Computed values

When In in place of one N atom in the top plane of the TiN(100) surface (In relaxes off the site) is calculated with rev-vdW-DF2 (remark: run without spin, though it may be magnetic), the height of In above the clean surface's top atoms is 1.82 Å, the displacement of In from the lattice site is 1.82 Å, the distance from In to the nearest Ti is 2.97 Å, the distance from In to the nearest N is 3.51 Å, the Bader charge of In is -0.47 e and the largest displacement of a host atom is 0.14 Å.